N8Nb3Ti5 [P-1, No. 2] by DFT-HSE06 → density of states within about 0.4 eV of the Fermi level 0.352 states/eV per atom
VNi2Te3 [P21/m], neutral Ni vacancy (8-fold site), 24-atom cell, from the pure elements by r2SCAN+D3(BJ) (remark: doubtful: it includes the strain energy of another functional's geometry) → formation energy 0.84 eV
CoPtNi3Cu2Al7 [Amm2] by DFT (LDA) (remark: doubtful: it includes the strain energy of another functional's geometry) → energy of mixing from Co2Ni3Cu2Al7 and Pt2Ni3Cu2Al7 in the Amm2 structure 5.559 meV/atom
Ca2N2Rh2SiSn [P2_1/m, No. 11] by DFT-r2SCAN → density 5.477 g/cm³, mean distance to the nearest neighbour 2.085 Å, lattice constant a 8.307 Å, lattice constant b 3.852 Å, lattice constant c 8.732 Å, β of the conventional cell 90.35 °
PbSn4SeTe4 [I4/mmm], (100) surface, 8.8 Å film by DFT-HSE06 → ionization energy 4.72 eV
AlAs3Ga5Sb3 [Cm, No. 8], tellurium at the arsenic position (Te_As) (site 3 of 3), 1 in 9 by DFT-HSE06 (remark: doubtful: it includes the strain energy of another functional's geometry) → substitution energy 1.06 eV
Co3Cu2Ni [P-6m2, No. 187] by DFT-HSE06 → magnetic moment 1.05 μB per atom
Cr2O8PbTl2 [R-3m, No. 166], neutral chromium-on-thallium antisite defect (Cr_Tl), 26-atom cell, from the pure elements by r2SCAN+rVV10 → formation energy 0.89 eV
CrInO8ScW [P3m1, No. 156] by N12 → median energy of the optical transitions 5.837 eV
Ge2Se3Sn2Te [Pm, No. 6], iodine at the selenium position (I_Se) (site 4 of 6), 1 in 12 by DFT (LDA) (remark: doubtful: it includes the strain energy of another functional's geometry) → substitution energy 0.12 eV
RhSn4(100) surface [P4/nbm, No. 125], 12.6 Å film by DFT-HSE06 (remark: doubtful: it includes the strain energy of another functional's geometry) → surface energy 0.97 J/m²
Ni2SbZr2, film, in (100) orientation,, about 10 Å thick (on the ordered crystal's own axes) by DFT-HSE06 → calculated band gap 0.00 eV
InS2Sc [P6_3/mmc, No. 194] by PET-OMat-S (machine-learned potential) → lowest optical phonon at the zone centre (negative if imaginary) 32.82 cm⁻¹
Sb2Se2Te [R3m, No. 160], bromine at the tellurium position (Br_Te), 1 in 7 by rVV10 → substitution energy -0.44 eV
Ta2Nb2VN5 [P-6m2], neutral Nb vacancy, 40-atom cell, from the pure elements by DFT-HSE06 (remark: doubtful: it includes the strain energy of another functional's geometry) → formation energy 4.79 eV
InPdPtZr(110) surface [F-43m, No. 216], 9.3 Å film by r2SCAN+SOC (remark: doubtful: it includes the strain energy of another functional's geometry) → surface energy 1.39 J/m²